First-principles data

Calculations on Zn₅PbS₄Te₂ in Cm, #8 with r2SCAN yield a mh* (harmonic average over directions) of 0.533 mₑ.

Calculations on HgAu₂SiSe₄ in I4̄2m, #121 with HISS yield a mh* (harmonic average over directions) of 0.141 mₑ.

With optB86b-vdW, we obtain for Be₅CdS₅Se in P3m1, #156 a mh* (harmonic average over directions) of 0.669 mₑ.

With r2SCAN, we obtain for PdKCsH₂ in R3m, #160 a mh* (harmonic average over directions) of 3.148 mₑ.